r²SCAN+rVV10 gives a T-phase (P42/nmc) ZrO2 (101) film with 6 layers of metal ions and vacuum on both sides (Miller indices based on a 3.6 × 3.6 × 5.2 Å unit cell, unpassivated, 2 Sc_Zr + 1 V_O per 45 Å² cell, Sc in the surface cation layer) (remark: not checked against measurements) a mean bond-vector displacement upon doping in cation plane 1 from the face nearest the dopants of 0.48 Å, a mean bond-vector displacement upon doping in cation plane 2 from the face nearest the dopants of 0.23 Å, a mean bond-vector displacement upon doping in cation plane 3 from the face nearest the dopants of 0.06 Å, a mean bond-vector displacement upon doping in cation plane 4 from the face nearest the dopants of 0.02 Å, a mean bond-vector displacement upon doping in cation plane 5 from the face nearest the dopants of 0.01 Å and a mean bond-vector displacement upon doping in cation plane 6 from the face nearest the dopants of 0.01 Å. rev-vdW-DF2 predicts that SiI2OCH3/Si-terminated NbSi2(10-12) with an O precoverage of 11.7 nm⁻² (surface cell area 1.53 nm²) (remark: the surface itself rearranges; the layer rearranges into a lower form than its reference; may include a further rebuilding of the surface) has a shortest O–Si bond length between adsorbate and surface of 1.85 Å, a shortest Si–Nb bond length between adsorbate and surface of 2.58 Å, a nearest-neighbor distance from adsorbate Si to surface Si of 2.63 Å, a shortest I–Si bond length between adsorbate and surface of 2.73 Å, a longest C–H bond in the adsorbed species of 1.10 Å and an internal C-O bond length of the adsorbate of 1.46 Å.